First-principles data

pair of neutral Sc and Fe atoms in vacuum, lowest electronic state found, the interaction energy over the bare nuclei's repulsion | scalar-relativistic r²SCAN (remark: not checked against measurements) | interatomic screening function at 1.1 Å separation: 0.00401 | interatomic screening function at 1.2 Å separation: 0.00226 | interatomic screening function at 1.3 Å separation: 0.00109 | interatomic screening function at 1.4 Å separation: 0.000372 | interatomic screening function at 1.5 Å separation: -2.39e-05 | interatomic screening function at 1.6 Å separation: -0.000268
otherwise H-covered Si(001)-2×1, with its top layer of Ge, reaction Cl* + H* → HCl(g) (recombinative desorption; both atoms leave one Ge atom) with both atoms from the first of two neighbouring top atoms that aren't dimerised (GeH-Cl and GeH-H), 2.36 nm² cell | transition-state theory on r²SCAN+rVV10 (remark: this method missed its lab check on barriers) | log₁₀ of the first-order rate constant for barrier crossing at 400 °C, in s⁻¹: 0.4 | log₁₀ of the first-order rate constant for barrier crossing at 600 °C, in s⁻¹: 3.5 | log₁₀ of the first-order rate constant for barrier crossing at 800 °C, in s⁻¹: 5.4 | log₁₀ of the first-order rate constant for barrier crossing at 1000 °C, in s⁻¹: 6.8
anatase TiO2 [I41/amd], Mn on Ti's site, in its lowest form at each charge | HSE06 hybrid DFT (remark: the supercell may bias an open shell's anisotropy; not checked against measurements) | change in charged-state formation energy at E_F = VBM, q = -2, hydrostatic ΔV/V = -1.5%: 142 meV | formation energy at -2% (001) biaxial strain relative to the unstrained crystal, charge state -2, Fermi level at the valence band maximum: 364 meV | strain-induced shift in formation energy for charge state q = -2 with E_F at the valence band maximum, uniaxial stress along [100], ε = -1%: 80 meV
amorphous SiO2 film surface with an areal OH density of 4.1/nm², Hf(NO3)4 adsorbed on a full inhibitor layer of bis(dimethylamino)dimethylsilane (bound by SiMe2(NMe2)2 + H* → SiC4H12N* + C2H7N; 2.1 per nm²), 1.45 nm² cell | optB88-vdW//r²SCAN+rVV10 (remark: not checked against measurements; one patch of a glass that a learned potential made; the slab has a lower form) | non-dissociative adsorption energy (negative if bound): -0.75 eV
amorphous In-Ga-Zn oxide (In:Ga:Zn = 4:1:1), In atom (neighbours O at 2.07, 2.17, 2.21 and 2.24 Å; nearest metal Zn at 2.91 Å; 2.64 Å from the defect) with the most spin in its sphere at an O vacancy (charge +1; the missing O was bonded to 3 In and 2 Zn; nearest metals In at 2.4 Å, Zn at 2.4 Å, In at 2.5 Å, Zn at 2.5 Å and In at 2.6 Å) | r2SCAN meta-GGA (remark: not checked against measurements; a learned potential made the glass; it may ionize in a larger cell; this method's Ga and In couplings were 30 to 70% too small in two measured radicals; the isotropic part lacks core polarization; this form is never the stable one in HSE06) | ¹¹⁵In Fermi contact hyperfine coupling: 3698 MHz | ¹¹⁵In HFCC (smallest-magnitude principal component): 3631 MHz | ¹¹⁵In A-tensor principal value (middle by absolute value): 3636 MHz | principal ¹¹⁵In hyperfine coupling constant of greatest magnitude: 3827 MHz
reaction Al(N(CH3)2)I2* → AlI2* + N(CH3)2* on Al/Sc-terminated Al3Sc(111) | optB88-vdW//rev-vdW-DF2 (remark: the same calculation in rev-vdW-DF2 missed its lab check) | intrinsic activation energy of the surface step, from the adsorbed reactant: 0.89 eV | E_TS − E(gas-phase reactant): -1.54 eV
P21/c monoclinic phase of HfO2 with Lu dopants on 12.5% of cation sites and Ta co-dopants on 12.5%, stress-free, one quasi-random Hf24Lu4Ta4O64 cell | r2SCAN meta-GGA (remark: not checked against measurements) | ⟨ε_∞⟩: 4.62
hydroxylated m-ZrO2(-111) at a bridging OH coverage of 4.5 nm⁻², O atom (in C2F3O2; bonded to C, and to Zr of the surface; one of 2 alike) of the adsorbed product of the step OH* + CF3COOH → O2CCF3* + H2O, coverage 0.75 per nm² | HSE06 ΔSCF on r²SCAN+rVV10 geometries (remark: its lab check passed, but had no case like this; the product may have lower forms) | E_B(O 1s) (adsorbate-free surface E_vac = 0, calibrated to one experimental line): 537.12 eV | E_B(O 1s) − E_B(substrate O 1s): 2.49 eV
orthorhombic Ta3N5, chromium interstitial defect (Cr_{i}), with the pure elements as reservoirs | r²SCAN with HSE06 band edges (remark: a lower state may be missing; not checked against measurements) | E_form (E_F at midgap): -0.94 eV | preferred defect charge q with the electron chemical potential at mid-gap: 2 e
reaction Si(CH3)3(N(C(CH3)(NCH3))(CH3))* → Me-amd* + Si(CH3)3* on Ir(111), Me-amd: N,N'-dimethylacetamidinate | RPBE//rev-vdW-DF2 (remark: the reactant is unbound in this method, so this means little) | intrinsic activation energy of the surface step, from the adsorbed reactant: 0.78 eV
gas-phase reaction Zr(OMe)4(OH2) → Zr(OMe)4 + H2O | a collision-limit estimate on CCSD(T)//PBE0-D3(BJ) (remark: not checked against measurements; at the collision or kT/h limit) | upper bound on log10(k∞/s⁻¹) at 400 °C: 13.1
AlN [P63mc], Fe on Al's site at the I1 stacking fault on (0001), charge 0 | r2SCAN meta-GGA | μ(Fe) at the nearest site to the fault plane: 3.88 μB | magnetic moment of the iron atom at a site remote from the fault plane: 3.89 μB